NbGa (I41/amd, tetragonal)
functional: PET-OMAD-S (machine-learned potential)
bulk modulus: 155 GPa

PdTl2Br2Cl4 (I4/mmm, tetragonal)
functional: PET-MAD-S 1.6 (machine-learned potential)
bulk modulus: 18 GPa

Nb2CrMn3Ru6 (C2/m)
functional: SevenNet-l3i5 (machine-learned potential)
bulk modulus: 194 GPa

RuPdSb (F-43m)
functional: HSE
bulk modulus: 168 GPa

Sc9ZrIn2 (P4/mmm, tetragonal)
functional: GGA-PBEsol
bulk modulus: 66 GPa

TaMnTe2 (P21/c, monoclinic)
functional: rVV10
bulk modulus: 50 GPa

Be2SnSiAs4 (I-4)
functional: PET-MAD-S 1.6 (machine-learned potential)
bulk modulus: 70 GPa

ordered GeSb2Se1.5Te2.5 (R3m, rhombohedral)
functional: r²SCAN+rVV10
bulk modulus: 35 GPa